r2SCAN on r2SCAN+rVV10 geometries predicts that the reaction Zn-O + NH3 → Zn-NH2 + H-O of one molecule with one Zn-O bond in a-ZnSnO$_3$ (for one 2.01 Å bond chosen for a low-energy transition state, attacked Zn bonded to 4 O, leaving O bonded to 2 Sn and 1 Zn at 98° and 132° to that bond) (remark: barely checked against measurements; a learned potential made the glass; other bonds change too; probably about 0.2 eV too low, to judge by coupled cluster on molecules; the search is unsure in glasses with a metal; the energy may include a settling of the glass; a higher saddle may lie on the way) has an E(TS) − E(free molecule) − E(empty glass) of 0.99 eV.